Calculated properties

| Formula | Space group | System | Theory | Remark | Result |
|---|---|---|---|---|---|
| BH₃* → BH₂* + H* on Mo(321) precovered with 3.0 (CH₃)₃CN/nm² | - | in-plane cell area 1.67 nm² | harmonic transition-state theory on RPBE//rev-vdW-DF2 | the layer has a lower arrangement that the search missed; counts from the reactant's rearranged layer; the search may have missed a lower arrangement of the layer; any barrier to entering the layer is left out | common logarithm of the reaction probability per surface collision from the gas phase at 300 °C, layer blocking not included 0.0 |
| ordered Hf₀.₅Zr₀.₅O₂ | Pc | scandium-gallium pair (Sc_Hf–Ga_Hf), polar orthorhombic phase, Hf and Zr in alternate (001) planes, charge -1, spin 1/2, about C1 symmetry, nucleus: O with 1 Ga at 2.00 Å, 1 Zr at 2.34 Å and 1 Sc at 2.41 Å, with the most spin | DD-PBE0 on HSE06 geometries | this charge is never the stable one | ¹⁷O A_iso -44.6 MHz; anisotropic ¹⁷O hyperfine coupling constant b (A∥ = a + 2b) -121 MHz; quadrupolar coupling constant χ of oxygen-17 -12.9 MHz; N↑ − N↓ in the atom's Voronoi cell 0.808 electrons |
| (101) surface of α-cristobalite SiO₂ with a single-silanol density of 4.9 nm⁻² | - | O atom (in C7H17HfN2O2; bonded to C and Hf; one of 2 alike) of the adsorbed product of the step O-Hf(NEtMe)3* + HCOOH → O-Hf(NEtMe)2(O2CH)* + HNEtMe (earlier: Hf(NEtMe)4 binds at O-H and loses NEtMe as HNEtMe), θ = 0.61 nm⁻² | HSE06 ΔSCF on r2SCAN+rVV10 geometries | its lab check passed, but had no case like this; the product may have lower forms; less sure, as electrons probably drifted into a level that the hole pulls down | O 1s core-level binding energy (CLBE, from the surface's pre-adsorption vacuum level, aligned to one measured peak) 538.52 eV; O 1s core-level shift with respect to the substrate line 0.57 eV |
| polar orthorhombic (Pca21) Hf0.5Zr0.5O2 with La on 3.12% of the cation sites and H on 1.56% of the anion sites | - | stress-free, one quasi-random Zr16Hf15LaO63H cell | r2SCAN+rVV10 | - | mean static relative permittivity at constant strain 23.1; static k value along the long a-axis at fixed strain 20.2; static dielectric constant along b at fixed strain 24.8; static dielectric constant parallel to the polarization axis c at constant strain 24.5 |
| NH₂NH(ads) on C₂H₅-precovered Ru(0001) with a C₂H₅ areal density of 5.9 × 10^14 cm⁻² | - | in-plane cell area 1.02 nm² | rev-vdW-DF2 | - | d_min(N–Ru), adsorbate N to surface Ru 2.11 Å; nitrogen–hydrogen bond length in the adsorbate 1.03 Å; nitrogen–nitrogen bond length in the adsorbate 1.44 Å |
| Ge(110):H (1 H per top Ge) | - | etch step (*Ge)(*GeH)2Ge• + COF2(g) → (*Ge)(*GeH)2GeF + COF(g) (the dangling bond taking F from COF2), simulation cell of 1.36 nm² | rev-vdW-DF2//r2SCAN+rVV10 | not checked against measurements | binding energy of the reactant to the surface (negative if bound) -0.17 eV; ΔE (separated reactants → separated products) 0.48 eV; energy change on forming the adsorbed products from the separated reactants 0.27 eV; energy required to desorb the volatile reaction product 0.20 eV |
| Si₂N₂O | Cmc2₁ | boron-boron pair (B_Si–B_Si), q = -1, S = 1/2, approximately C1 symmetry | DD-PBE0 on HSE06 geometries | - | sum of B atomic spin populations -0.02 electrons; sum of N atomic spin populations 0.95 electrons; sum of O atomic spin populations 0.07 electrons; sum of Si atomic spin populations 0.01 electrons |
| baddeleyite (ZrO₂) | - | sulfur dopant on an oxygen site (S_O), charge -1, spin 1/2, on the O site with 3 Zr at a mean 2.09 Å, about C1 symmetry, nucleus: Zr with 7 O at 2.07 to 2.28 Å, 3.17 Å from the atom with the most spin | r2SCAN on HSE06 geometries | hardly checked against measurements for such a metal; much of the isotropic part may be the PAW potential's error; the isotropic part is numerically unsure by about 3 MHz; the orbital term is left out, and may be large; the isotropic part lacks core polarization; in a test radical the isotropic part was over 25% off the all-electron value | isotropic ⁹¹Zr HFCC 28.6 MHz |
| zinc-blende InP | F-43m | interstitial Pt, neutral | r²SCAN | rough, as an atom is too loosely held to be harmonic | on-site force constant of Pt along the softest direction 2.9 eV/Å²; intermediate principal value of the onsite force-constant tensor Φ_ii of the platinum atom 7.6 eV/Å²; largest eigenvalue of the on-site force-constant matrix of Pt 8.4 eV/Å² |
| In-Ga-Zn oxide (amorphous, 2:1:2 metal atomic ratio) | - | O atom (bonded to 2 In, 1 Ga and 1 Zn; to 2 In and 1 Ga without the defect; 3.61 Å from the defect) at an O vacancy holding one H (charge -1; as H on metal; the missing O was bonded to 3 In and 1 Zn; nearest metals In at 1.8 Å, In at 2.2 Å, Zn at 2.2 Å, In at 2.3 Å and Zn at 3.7 Å) | r²SCAN | not checked against measurements; a learned potential made the glass; it may ionize in a larger cell; metals trap two of the electrons, and in HSE06 such forms are almost never as stable as charge +1; without the cell's charged background, about 0.2 eV higher per unit of positive charge; with the core hole its sign may differ | initial-state O 1s core-level binding energy shift relative to the O average in the defect-free film -0.09 eV; initial-state O 1s core-level binding energy shift relative to the same atom in the defect-free structure -0.16 eV |
| perovskite BaSnO3 | - | (111) film at 0% biaxial strain, space group R-3c, pseudocubic axes a ≤ b ≤ c | PBEsol | the same calculation in r2SCAN+rVV10 missed its lab check; its symmetry isn't settled; the gap is narrow, which makes responses unsure; r2SCAN+rVV10 missed a lab check of how strain shifts anatase's soft mode | soft-mode fraction of the ionic dielectric tensor component ε_ion,aa 0.37; fractional soft-mode contribution to ε_ion along b 0.37; relative weight of the soft mode in the phonon part of the permittivity (E ∥ c) 0.37 |
| alpha-TeO₂ | P4₁2₁2 | iridium dopant on a tellurium site (Ir_Te) | r²SCAN | the spin is unsure | unpaired-spin count for q = +2 3; unpaired-spin count for q = +1 2; unpaired-spin count for q = 0 1; unpaired-spin count for q = -3 0.0; unpaired-spin count for q = -5 0.0; μ_Ir in the PAW sphere at defect charge state q = +2 1.31 μB |